DFT results

r²SCAN run on Σ25 (430)[001] symmetric tilt grain boundary in fcc Au (remark: may depend on the cell's size) finished: nearest-neighbour Au–Au spacing (minimum) = 2.68 angstrom